{"compound": "bond scission in a free Mo(CO)₄(NH₃) molecule to form Mo(CO)₄ and NH₃", "method": "r2SCAN-D4//ωB97X-D3(BJ)", "remark": "not checked against measurements", "BDE at 0 K [eV]": 1.28}
{"compound": "the gas-phase dissociation MoH(CO) → Mo(CO) + H", "method": "ωB97M-V//ωB97X-D3(BJ)", "remark": "not checked against measurements", "BDE at 0 K [eV]": 2.93}
{"compound": "gas-phase fragmentation of Nb(NH₂) into atomic niobium and NH₂", "method": "PBE0-D3(BJ)//ωB97X-D3(BJ)", "remark": "not checked against measurements", "BDE at 0 K [eV]": 3.79}
{"compound": "bond scission in a free In(CF₃)₃ molecule to form In(CF₃)₂ and CF₃", "method": "PBE0-D3(BJ)//ωB97X-D3(BJ)", "remark": "not checked against measurements", "BDE at 0 K [eV]": 2.27}
{"compound": "gas-phase dissociation RhCp(SMe2) → Rh(SMe2) + Cp", "method": "PBE0-D3(BJ)//ωB97X-D3(BJ)", "remark": "not checked against measurements; a ground state's spin is unsure", "BDE at 0 K [eV]": 3.14}
{"compound": "gas-phase dissociation SnF4(SMe2) → SnF4 + Me2S", "method": "r2SCAN-D4//ωB97X-D3(BJ)", "remark": "not checked against measurements", "BDE at 0 K [eV]": 1.10}
{"compound": "gas-phase dissociation Si(allyl)Me3 → Si(allyl)Me2 + CH3", "method": "CCSD(T)//ωB97X-D3(BJ)", "remark": "not checked against measurements", "BDE at 0 K [eV]": 3.90}
{"compound": "gas-phase dissociation Zr(NMe2)2(OH) → Zr(NMe2)2 + OH", "method": "ωB97M-V//ωB97X-D3(BJ)", "remark": "not checked against measurements; a ground state's spin is unsure; spin-contaminated", "BDE at 0 K [eV]": 5.59}
{"compound": "the gas-phase dissociation SnH2(SiH3) → SnH2 + SiH3", "method": "PBE0-D3(BJ)//ωB97X-D3(BJ)", "remark": "not checked against measurements", "BDE at 0 K [eV]": 1.80}
{"compound": "the gas-phase dissociation Al(NEt2)2 → Al(NEt2) + NEt2", "method": "PBE0-D3(BJ)//ωB97X-D3(BJ)", "remark": "not checked against measurements", "BDE at 0 K [eV]": 1.93}
{"compound": "the gas-phase dissociation ZnH(NiPr2) → ZnH + NiPr2", "method": "PBE0-D3(BJ)//ωB97X-D3(BJ)", "remark": "not checked against measurements", "BDE at 0 K [eV]": 2.93}
{"compound": "gas-phase dissociation AlF3(SMe2) → AlF3 + Me2S", "method": "B2GP-PLYP-D3(BJ)//ωB97X-D3(BJ)", "remark": "not checked against measurements", "BDE at 0 K [eV]": 1.30}
{"compound": "the gas-phase dissociation As(NMe2) → As + NMe2", "method": "PBE0-D3(BJ)//ωB97X-D3(BJ)", "remark": "not checked against measurements; a ground state's spin is unsure", "BDE at 0 K [eV]": 2.20}
{"compound": "gas-phase bond fission of C₃F₆ yielding CF₃CFCF + F", "system": "parent molecule: hexafluoropropene", "method": "PBE0-D3(BJ)//ωB97X-D3(BJ)", "remark": "not checked against measurements", "BDE at 0 K [eV]": 5.33}
{"compound": "gas-phase bond fission of TaI₄ yielding TaI₃ + I", "method": "PBE0-D3(BJ)//ωB97X-D3(BJ)", "remark": "not checked against measurements; includes a large, rough spin-orbit shift; a ground state's spin is unsure", "BDE at 0 K [eV]": 3.18}
{"compound": "bond scission in a free IrCl₃(NH₂) molecule to form IrCl₃ and NH₂", "method": "CCSD(T)//ωB97X-D3(BJ)", "remark": "not checked against measurements", "BDE at 0 K [eV]": 2.65}